DFT results

RPBE//rev-vdW-DF2 gives CH2* on Si-terminated Mo3Si(110) precovered by CH3* at 7.4 nm⁻² (supercell area of 1.35 nm²) (remark: the same calculation in rev-vdW-DF2 missed its lab check on clean surfaces; the layer rearranges into a lower form than its reference) a formation energy (against CH4(g) and H2(g)) of 2.21 eV and a change in adsorption energy from the clean surface (positive if weaker) of 0.92 eV.
harmonic transition-state theory on rev-vdW-DF2 gives the dissociation of adsorbed CHC into adsorbed C2 and H on the Si/Ti-terminated Ti5Si3(0001) surface (remark: this method missed its lab check on barriers; the program warned about an electronic state; an adsorbed atom has sunk below the surface) a log10 of the backward rate constant in s⁻¹ (300 °C, per site at unit coverages) of -10.6.
HSE06 predicts that a Ge vacancy near the interface of SiO2 on relaxed Si0.25Ge0.75(001) (4.7 Å into the Si0.25Ge0.75 from interface 2, at a site bonded to 3 Ge + 1 Si) (remark: one site in one model; includes a wider rearrangement of the stack; not converged with the cell's size; this method missed its lab check) has a transition level above valence band of Si0.25Ge0.75 (0/-1) of 0.20 eV, a transition level below conduction band of Si0.25Ge0.75 (0/-1) of 0.63 eV, a transition level above valence band of amorphous SiO2 (0/-1) of 4.57 eV and a transition level below conduction band of amorphous SiO2 (0/-1) of 2.90 eV.
harmonic transition-state theory on r²SCAN+rVV10//rev-vdW-DF2 gives the reaction cyclo[C(CH3)(CHC(CH3)(O))OSi]* → SiOC(CH3)(CHC(CH3)(O))* on Rh(100) (remark: the same calculation in rev-vdW-DF2 missed its lab check on barriers; further bonds break past the saddle) a log10 of the forward rate constant in s⁻¹ (200 °C) of -1.7, a log10 of the forward rate constant in s⁻¹ (300 °C) of 0.9, a log10 of the forward rate constant in s⁻¹ (400 °C) of 2.7 and a log10 of the backward rate constant in s⁻¹ (300 °C) of 5.9.
PBEsol ΔSCF on r²SCAN geometries gives La substituting for Hf next to the H interstitial in ordered Hf0.5Zr0.5O2 (Pc) (polar orthorhombic phase, Hf and Zr in alternate (001) planes, charge -2, atom: Zr with 7 O at 2.01 to 2.29 Å and 1 H at 2.02 Å, 2.0 Å from the defect) (remark: such values missed their lab check, which had only other elements) a core-level Zr 3d binding-energy shift (relative to the perfect crystal) of -0.65 eV.
r2SCAN gives a Zn atom (bonded to 3 O; 3.78 Å from the defect) at an O vacancy (charge 0; the missing O was bonded to 1 Ga and 2 Zn; nearest metals Ga at 1.4 Å, Zn at 1.5 Å, Zn at 2.1 Å, Zn at 3.1 Å and In at 3.5 Å) in amorphous phase of In-Ga-Zn-O with 2:1:3 cation stoichiometry (remark: not checked against measurements; a learned potential made the glass; with the core hole its sign may differ) an initial-state Zn 1s binding-energy shift (relative to its element's mean in the defect-free film) of 0.51 eV and an initial-state Zn 1s binding-energy shift (relative to the same atom without the defect) of 0.00 eV.
transition-state theory on HSE06-D3(BJ)//r²SCAN+rVV10 with a ωB97M-V cluster correction predicts that the etch step (*Si)SiF3 + Cl(g) → *Si• + SiClF3(g) (Cl• breaking the last Si-Si back bond; once the site has reacted with 2 F2) on (110) surface of silicon with one F atop every top-layer Si atom (1.25 nm² supercell) (remark: r2SCAN+rVV10 missed its lab check on barriers; a barrierless path may exist; semilocal DFT tends to lower or remove radicals' barriers; without the halogen atom's spin-orbit coupling) has a log10 of the rate of crossing the barrier in s⁻¹ (from the gas at 1 Torr, per free site, 25 °C) of -2.2, a log10 of the rate of crossing the barrier in s⁻¹ (from the gas at 1 Torr, per free site, 250 °C) of 0.7 and a log10 of the rate of crossing the barrier in s⁻¹ (from the gas at 1 Torr, per free site, 600 °C) of 2.2.
B3LYP-D4/C-PCM with no outer waters predicts that the water-solvated [CuI2(H2O)3] complex (square pyramidal, doublet) has a highest harmonic wavenumber of 3832 cm-1.